First-principles data

Task: estimate the rev-vdW-DF2 result for AlB3N3Sb in Imm2.
Answer: mean electron mass 0.56 electron masses

Q: What does mBJ give for Mg2HgPAs in P3m1?
A: The mean electron mass is 0.24 electron masses.

Q: What does DFT (LDA) give for ordered Hf0.5Zr0.5O2 in Cmmm (remark: doubtful)?
A: The mean electron mass is 0.82 electron masses.

Task: estimate the DFT-PBEsol result for Mg2HgS2Se in P3m1.
Answer: mean electron mass 0.11 electron masses